Calculated properties

Compound & Symmetry & Functional & Formation energy [eV per atom] \\
\hline
CuK4Si2O7 & #2 & r²SCAN & -2.27 \\
Au6Sr2Ba & #191 & r²SCAN & -0.79 \\
Zr9C4O2 & #165 & r²SCAN & -1.28 \\
Al2HgCsCl8 & #148 & r²SCAN+rVV10 & -1.73 \\
Y(SeO3)2 & P21/c & r²SCAN & -1.63 \\
Rb2CeTe3O12 & R-3m & r²SCAN & -1.72 \\
AgYTe2 & #38 & r²SCAN+rVV10 & -1.01 \\
Pt2SmGe2 & #129 & r²SCAN & -0.98 \\
AgCdGaF6 & P-31c & r²SCAN & -2.36 \\
Tl2TbDyS4 & P2/m & r²SCAN+rVV10 & -1.74 \\
Al2Ir3Ti & #123 & r²SCAN & -1.03 \\
PtNi6Co5 & #65 & r²SCAN & -0.03 \\
C5H6OS2 & #33 & r²SCAN+rVV10 & -0.15 \\
Sr2Mg5Ga3 & P-4m2 & r²SCAN & -0.22 \\
NaAgNpBr6 & P-31c & r²SCAN+U & -1.41 \\
Al2Ca3N4 & #58 & r²SCAN & -1.31 \\